DFT results

[hybrid DFT (HSE06)] RaHfO3 [Pm-3m]: calculated band gap = 5.21 eV
[DFT (r2SCAN)] YCo2In [Pmma], (001) surface: surface energy = 0.90 J/m²
[DFT (r2SCAN)] MgAl4O7 [C2/c]: formation energy = -3.22 eV per atom
[PBEsol+DMFT at 600 K with a fixed double counting, paramagnetic] MnB4 [Pnnm]: paramagnet's gap by DMFT = 0.0 eV, mass enhancement by DMFT = 1.94, electronic heat capacity coefficient γ by DMFT, per formula unit = 9.6 mJ/(mol K²), instantaneous local moment by DMFT = 1.803 μB, lasting local moment by DMFT = 0.46 μB
[DFT (r2SCAN)] V12FeGe3 [Pmmm]: formation energy = -0.30 eV per atom
[DFT (r2SCAN)] CaMgF4 [C2/c]: density = 3.18 g/cm³, energy above competing phases = 36 meV/atom, cohesive energy = 5.22 eV/atom
[DFT (r2SCAN)] CuZn2AlSe4 [Pmn2_1]: net magnetic moment = 0.00 μB per atom
[DFT (r2SCAN)] Fe3Al2Ge [P-3m1]: density = 6.67 g/cm³, energy above competing phases = 132 meV/atom, cohesive energy = 4.24 eV/atom, states at Fermi level = 0.67 per eV per atom
[DFT (r2SCAN)] TaCoNi2 [Amm2]: shear modulus = 110 GPa, Young's modulus = 284 GPa
[DFT (r2SCAN)] Ru2TiGe [Fm-3m]: volume = 13.8 Å³ per atom
[r²SCAN+rVV10] AgCdInSe3 [Cm]: bulk modulus = 53 GPa
[DFT (r2SCAN)] h-YFeO3 [P6_3/mmc]: calculated least direct gap = 1.30 eV [experiment: YFeO3 (Pnma): band gap 2.6 eV (n-type electrode)]
[DFT (r2SCAN)] TaCuAl [Amm2]: volume = 14.3 Å³ per atom
[DFT (r2SCAN)] Mo3Mn3B8(1 1 0) surface [Pmm2]: surface energy = 2.12 J/m²
[DFT (r2SCAN)] Mg3V2O8 [Cmce]: formation energy = -2.86 eV per atom
[r²SCAN+rVV10] Cs2NaYCl6(3 3 1) surface [Fm-3m] (remark: perhaps lowered by a distortion): surface energy = 0.36 J/m²